Hf1 N4 Sr4 [P-1, #2]
functional: G₀W₀@r²SCAN
G0W0 onset of fast impact ionisation for electrons: 5.5 eV
onset energy of fast impact ionization for holes (G0W0): 11.7 eV
G0W0 electron lifetime at 15 eV above the CBM: 0.55 fs
theoretical G0W0 quasiparticle gap used in the ionisation rate calculation: 1.86 eV

Ga3BN4 [Cm]
functional: G₀W₀@r²SCAN
G0W0 onset of fast impact ionisation for electrons: 10.1 eV
theoretical G0W0 quasiparticle gap used in the ionisation rate calculation: 3.98 eV
G0W0 electron lifetime at 15 eV above the CBM: 1.58 fs